rev-vdW-DF2 predicts that Mo((CH3)3CN)(N(CH3)2)2 adsorbed on Si-terminated tetragonal MoSi2(112) has a shortest interfacial Mo–Si bond, adsorbate Mo to surface Si of 2.50 Å, a minimum Mo-Mo bond length between adsorbate and surface of 3.30 Å, a shortest interfacial N–Si bond, adsorbate N to surface Si of 1.83 Å, an intra-adsorbate C–C bond length of 1.54 Å, a maximum Mo-N bond length within the adsorbate of 2.36 Å and a maximum C-N bond length within the adsorbate of 1.48 Å.